Calculated properties

V6RhCu (Pm-3); DFT (r2SCAN); mean V Bader volume 11.5 Å^3; mean Rh Bader volume 20.2 Å^3; mean Cu Bader volume 15.7 Å^3
Ti3MnRu2Al3 (P-62m); DFT (r2SCAN); mean Ti Bader volume 10.4 Å^3; mean Mn Bader volume 19.6 Å^3; mean Ru Bader volume 25.2 Å^3; mean Al Bader volume 9.9 Å^3
Rb2ZrS4 (Pbca); r2SCAN+rVV10; mean Rb Bader volume 27.3 Å^3; mean Zr Bader volume 12.9 Å^3; mean S Bader volume 31.5 Å^3
monoclinic Na4CuPd3O8 (C2/m); r2SCAN+U; mean Na Bader volume 7.9 Å^3; mean Cu Bader volume 11.6 Å^3; mean Pd Bader volume 12.9 Å^3; mean O Bader volume 12.7 Å^3